Simulation summary

- amorphous SiO2 surface with an OH density of 4.1 nm⁻², bis(ethylcyclopentadienyl)ruthenium adsorbed on a full inhibitor layer of 1,3-dimethylimidazol-2-ylidene (bound by IMe + H* → C5H9N2*; 0.7 per nm²), simulation cell cross-section 1.45 nm²: HSE06-D3(BJ)//r2SCAN+rVV10 (remark: not checked against measurements; one patch of a glass that a learned potential made; the slab has a lower form) molecular adsorption energy (negative if bound) -1.03 eV